amorphous ZrO2 film with TiN(001) top and bottom electrodes, model's 5 Zr atoms bonded to eight O in the amorphous ZrO2 in a stack / PBEsol on r²SCAN geometries (remark: atoms' shifts narrowly missed their lab check; one small model of the interface; the stack has a lower, rebuilt form; the shift's zero is unsure by a few tenths of an eV) / mean initial-state Zr 3d binding-energy shift (relative to the mean line 3 to 5.5 Å from the metal in the amorphous ZrO2): 0.05 eV / lowest initial-state Zr 3d binding-energy shift (relative to the mean line 3 to 5.5 Å from the metal in the amorphous ZrO2): -0.51 eV / highest initial-state Zr 3d binding-energy shift (relative to the mean line 3 to 5.5 Å from the metal in the amorphous ZrO2): 0.47 eV
all-amorphous Hf0.5Zr0.5O2-on-SiO2 stack, model's 2 Zr atoms bonded to eight O in the amorphous Hf0.5Zr0.5O2 in a stack / PBEsol on HSE06 geometries (remark: atoms' shifts narrowly missed their lab check; one small model of the interface) / mean initial-state Zr 3d binding-energy shift (relative to the mean line inside the amorphous Hf0.5Zr0.5O2): 0.50 eV / lowest initial-state Zr 3d binding-energy shift (relative to the mean line inside the amorphous Hf0.5Zr0.5O2): 0.37 eV / highest initial-state Zr 3d binding-energy shift (relative to the mean line inside the amorphous Hf0.5Zr0.5O2): 0.64 eV